Computed values

formula  case  method  remark  D(0 K) [eV]
gas-phase elimination of atomic chlorine from RhClBr⁺ yielding RhBr⁺  -  ωB97M-V//ωB97X-D3(BJ)  not checked against measurements; a ground state's spin is unsure  1.80
dissociation of CrO2Cl(NH2)⁺ into CrO2Cl⁺ and NH2 in the gas phase  -  ωB97M-V//ωB97X-D3(BJ)  not checked against measurements; the double hybrid and the other functionals disagree  3.19
gas-phase dissociation Sn(NEtMe)3⁻ → Sn(NEtMe)2 + NEtMe⁻  -  ωB97M-V//ωB97X-D3(BJ)  not checked against measurements  2.53
gas-phase dissociation HfCl(NMe2)⁻ → HfCl + NMe2⁻  -  ωB97M-V//ωB97X-D3(BJ)  not checked against measurements  4.12
gas-phase dissociation MoMeF2⁻ → MoF2⁻ + CH3  -  ωB97M-V//ωB97X-D3(BJ)  not checked against measurements; a ground state's spin is unsure  2.39
gas-phase reaction Zr(CF3)Cl3⁻ → ZrCl3 + CF3⁻  -  ωB97M-V//ωB97X-D3(BJ)  not checked against measurements  3.10
gas-phase dissociation Si(nPr)(OMe)⁻ → Si(nPr)⁻ + OCH3  -  ωB97M-V//ωB97X-D3(BJ)  not checked against measurements  4.01
gas-phase dissociation Se(iPr)⁺ → Se + iPr⁺  -  ωB97M-V//ωB97X-D3(BJ)  not checked against measurements  1.24
gas-phase dissociation ZnCl2(NCMe)⁻ (in loosely held pieces) → ZnCl(NCMe) + Cl⁻  NCMe: acetonitrile  ωB97M-V//ωB97X-D3(BJ)  not checked against measurements  2.02
gas-phase dissociation Ta(vinyl)Cl4⁺ (rearranged) → TaCl4⁺ + C2H3  -  ωB97M-V//ωB97X-D3(BJ)  not checked against measurements  1.07
gas-phase dissociation In(NMe2)3⁺ → In(NMe2)2⁺ + NMe2  -  ωB97M-V//ωB97X-D3(BJ)  not checked against measurements; a ground state's spin is unsure  1.69
F atom loss from the rearranged gas-phase CFBr3⁺ ion to give CBr3⁺  -  ωB97M-V//ωB97X-D3(BJ)  not checked against measurements  1.98
gas-phase dissociation i-C3F7CN⁻ (much stretched) → (CF3)2CCN + F⁻  parent molecule: heptafluoroisobutyronitrile  ωB97M-V//ωB97X-D3(BJ)  not checked against measurements  2.06
the gas-phase dissociation SiMe3(OPh)⁺ → SiMe3 + OPh⁺  -  ωB97M-V//ωB97X-D3(BJ)  not checked against measurements  5.12
gas-phase reaction SiF3(NH2)⁻ → SiF3⁻ + NH2  -  ωB97M-V//ωB97X-D3(BJ)  not checked against measurements; the ion is at best metastable; a dipole-bound anion wouldn't show in this basis  1.76
gas-phase dissociation BHEt⁺ → BH + C2H5⁺  -  ωB97M-V//ωB97X-D3(BJ)  not checked against measurements  4.67